Compound  Space group  Theory  Result
UFeSi  Pnma, No. 62  r2SCAN  states at the Fermi level 0.74 per eV per atom
RhZn₂In  I4/mmm, No. 139  r2SCAN  permittivity at 633 nm (ε1) 5.5; permittivity at 633 nm (ε2) 17
La₃Cu₂Au₃  Cmcm, No. 63  r2SCAN  interband ε2 (0.5 eV) 94; interband ε2 (0.75 eV) 63; interband ε2 (1 eV) 47; interband ε2 (1.25 eV) 31; interband ε2 (1.5 eV) 20; interband ε2 (2 eV) 11
LiBaGaSb2  I-4m2  r2SCAN+rVV10  band centre from the valence band top (filled shells, Sb 5s) -9.19 eV; electrons per atom (filled shells, Sb 5p) 4.2; band centre from the valence band top (filled shells, Sb 5p) -2.38 eV